Simulation summary

hexagonal BiInMg14 (P-6m2, no. 187) by DFT (r2SCAN) => spectral width of the indefinite-permittivity range 0.00 eV, average interband dielectric loss factor ε″ over the 800–2500 nm band 80
monoclinic C8H8Cl2O6 (P2_1/c, no. 14) by r2SCAN+rVV10 => formation enthalpy -0.64 eV per atom
Ba3Au2Bi4 (C2/m) by r2SCAN+rVV10 => density of states at the Fermi level with spin-orbit coupling 0.34 per eV per atom
monoclinic VPuTlO6 (C2, no. 5) by r2SCAN+U => electric field gradient (EFG) Vzz at thallium nuclei -8.02 ×10²¹ V/m², η of the EFG at Tl 0.39, electric field gradient (EFG) Vzz at vanadium nuclei 5.08 ×10²¹ V/m², η of the EFG at V 0.44, absolute value of the nuclear quadrupole coupling constant of vanadium 6.39 MHz, maximum vanadium nuclear quadrupole resonance (NQR) frequency 1.34 MHz
veszelyite (Cu2Zn(PO4)(OH)3·2H2O) by hybrid DFT (HSE06) => maximum absolute local magnetic moment on Cu (atomic-sphere integration) 0.78 μ_B
tetragonal MgRb2Br4 (I4/mmm, no. 139) by r2SCAN with spin–orbit coupling => r2SCAN gap with SOC 4.53 eV
trigonal USrTlCl6 (P-31c, no. 163) by r2SCAN+U => width of the fully spin-polarized energy window below the VBM 2.49 eV, conduction band edge splitting ΔEc between spin channels 0.19 eV
trigonal ordered RbGdTe1.5S0.5 (P3m1, no. 156) by r2SCAN+rVV10 => ⟨V_Bader⟩(Rb) 29.1 Å³, ⟨V_Bader⟩(Gd) 18.6 Å³, ⟨V_Bader⟩(Te) 47.8 Å³, ⟨V_Bader⟩(S) 36.6 Å³